First-principles data

Q: What does DFT-r2SCAN give for CaLaFeVO6 (Pc)?
A: The enthalpy of formation is -2.89 eV/atom.

Q: What does DFT-HSE06 give for Ba4Ga2O7 (P21/c)?
A: The high-frequency dielectric constant ε∞ is 3.45, the frequency of the softest optical mode at the Brillouin-zone center is 35 cm⁻¹ and the highest zone-centre vibrational frequency including the LO shift is 710 cm⁻¹.

Q: What does DFT-r2SCAN give for Ge(TeO3)2 (P21/c)?
A: The optical dielectric constant calculated with r2SCAN is 3.58.

Q: What does DFT-r2SCAN give for Cs2Pd3Se4 (Fmmm)?
A: The lattice contribution to the thermal conductivity along a at 300 K (Boltzmann transport, r2SCAN functional) is 2.25 W m⁻¹ K⁻¹, the lattice contribution to the thermal conductivity along b at 300 K (Boltzmann transport, r2SCAN meta-GGA) is 2.05 W m⁻¹ K⁻¹, the phonon thermal conductivity along the c axis at 300 K from r2SCAN Boltzmann transport calculations is 0.31 W m⁻¹ K⁻¹, the phonon MFP at 50% of cumulative κL at 300 K from the Boltzmann transport equation with r2SCAN is 11.6 nm, the κL (avg., isotopically pure, 300 K, r2SCAN-BTE) is 1.58 W m⁻¹ K⁻¹ and the four-phonon scattering fraction for heat-carrying modes at 300 K from the Boltzmann transport equation with r2SCAN is 16.2 %.

Task: estimate the r2SCANh result for AgCu2TaS4 (P-42m).
Answer: magnetic moment 0.00 μ_B/atom

Task: estimate the DFT-r2SCAN result for Zr4SiN2 (Cmcm).
Answer: modulus of rigidity 102 GPa and tensile modulus 258 GPa

Task: estimate the DFT-r2SCAN result for Sc2SnO (Pnma).
Answer: modulus of rigidity 39 GPa and tensile modulus 102 GPa

Q: What does r2SCAN+rVV10 give for the (10-1) Sc5Se6 surface (C2/m)?
A: The work function Φ is 3.39 eV.

Q: What does Slack's formula on r2SCAN+U's elastic constants give for Ni4TiGeO8 (F-43m)?
A: The lattice thermal conductivity at 300 K from the Slack model is 7.0 W m⁻¹ K⁻¹.

Task: estimate the HSE06 with spin-orbit coupling where it matters, averaged at 300 K, over all directions result for ordered In0.5Ga0.5N (Pna21).
Answer: avg. mh* at the HSE06 level 1.42 m₀

Q: What does DFT-HSE06 give for AcGaO3 (Pm-3m)?
A: The enthalpy of formation is -2.78 eV/atom.

Task: estimate the DFT-r2SCAN result for the (10-1) surface of Hf3CoGe3 (C2/m) (no spin).
Answer: surface energy σ 1.82 J/m2

Q: What does DFT-r2SCAN give for YCrO3 (Pnma)?
A: The phonon MFP at 50% of cumulative κL at 300 K from the Boltzmann transport equation with r2SCAN is 64.4 nm and the four-phonon scattering fraction for heat-carrying modes at 300 K from the Boltzmann transport equation with r2SCAN is 5.4 %.

Task: estimate the r2SCAN, quasi-harmonic to first order result for MgAl2O4 spinel (Fd-3m).
Answer: direction-averaged linear expansion coefficient αL(300 K) computed with the r2SCAN functional 5.7 ×10⁻⁶ K⁻¹, mean linear CTE (300–1000 K, r2SCAN) 7.8 ×10⁻⁶ K⁻¹, average Grüneisen parameter at 300 K (r2SCAN) 1.15 and r2SCAN thermal pressure coefficient at 300 K 3.32 MPa/K
In experiments on it, the linear thermal expansion coefficient is 7.6 10⁻⁶/K (spinel) and the Grüneisen parameter is 1.41 (fcc, high-temperature limit, thermal expansion data).

Task: estimate the DFT-r2SCAN result for Zr6MnBi2 (P-62m).
Answer: ratio of the second-largest to the largest principal plasma energy 0.36, flat-surface solar absorptance 46 %, visible light transmittance of a film 10 nm thick 25 %, Q_LSP (−ε′/ε″) at 633 nm 0.00, 633 nm reflectivity 53 % and reflectance difference between polarizations at 633 nm 3 points

Task: estimate the DFT-r2SCAN result for Ce3BiO4 (P4/mmm).
Answer: magnetic moment 0.00 μ_B/atom

Task: estimate the HSE06 with spin-orbit coupling where it matters, at 300 K result for La2MgO4 (Cmce).
Answer: density of states effective mass of holes calculated with the HSE06 hybrid functional 3.16 m₀

Task: estimate the r2SCAN+rVV10 result for the (0001) Mg2Ni2Sn surface (P-3m1) (spin-unpolarized).
Answer: surface energy σ 1.09 J/m2

Task: estimate the DFT-r2SCAN result for Y4PtAg3 (P4/mmm).
Answer: mass per unit volume 7.85 g/cm3, signed distance to the hull of all other phases (positive above) 19 meV atom⁻¹, cohesive energy of the solid 4.42 eV/atom and electronic DOS g(EF) 0.62 per eV per atom

Q: What does DFT-HSE06 give for BaGa2GeS6 (P1)?
A: The average volume per atom is 23.9 Å^3/atom.

Q: What does r2SCAN+rVV10 give for Sr3BiN (Pm-3m)?
A: The average volume per atom is 28.1 Å^3/atom.

Q: What does MPB, on r2SCAN with the gap of HSE06 give for G-La2Si2O7 (P21/c)?
A: The minimum wavelength for anomalous GVD in a waveguide is 582 nm.

Task: estimate the HSE06+D3 result for chalcopyrite ZnSnAs2 (I-42d).
Answer: calculated minimum direct energy gap 0.91 eV, mass per unit volume 5.68 g/cm3 and signed distance to the hull of all other phases (positive above) -68 meV atom⁻¹
In experiments on it, the band gap is 0.73 eV and the density is 5.53 g/cm³ (298 K, pycnometry).

Task: estimate the a fit to the RPA's screening (on r2SCAN's bands) result for ordered In0.5Al0.5P (P-4m2).
Answer: reciprocal screening length 1.21 Å⁻¹

Task: estimate the DFT-r2SCAN result for Y2MgN (P63/mmc) (remark: the magnetic order is undecided).
Answer: magnetic moment 0.26 μ_B/atom

Q: What does r2SCAN, intrinsic part, bands filled at 300 K give for Hf2Zr2C3O (R-3m)?
A: The SHC for spin along the spin-current direction (r2SCAN) is 82 ħ/e S/cm and the r2SCAN SHC is -407 ħ/e S/cm.

Q: What does r2SCAN+rVV10, averaged at 300 K give for SnGe2O6 (P42/mnm)?
A: The direction-averaged hole mass is 1.48 m₀.

Q: What does DFT-r2SCAN give for G-phase Ta6Fe16Si7?
A: The average volume per atom is 12.4 Å^3/atom.

Task: estimate the DFT-r2SCAN result for Bi6RuO12 (R-3).
Answer: enthalpy of formation -1.21 eV/atom

Q: What does DFT-r2SCAN give for Y3ZnS2 (Cmcm)?
A: The enthalpy of formation is -1.64 eV/atom.

Q: What does DFT-r2SCAN give for CaZn3O4 (Cm)?
A: The calculated minimum direct energy gap is 1.82 eV.

Task: estimate the DFT-r2SCAN result for Cu2In2SiS6 (C2) (temperature: 300).
Answer: phonon thermal conductivity along the c axis at 300 K from r2SCAN Boltzmann transport calculations 6.52 W m⁻¹ K⁻¹